First-principles data

β-Si$_3$N$_4$(0001) slab capped with 6.0 NH$_2$/nm² and 6.0 NH/nm², etch step (*N)ZrF3 + HCl(g) → *NH + ZrClF3(g) (HCl breaking the last Zr-N back bond; once the site has reacted with 2 HF; Zr in place of the reacting Si atom; the site also has a dative bond to *NH2), 1.50 nm² surface cell / r²SCAN+rVV10 (remark: not checked against measurements) / reaction energy (from the separated reactants to the separated products): 0.54 eV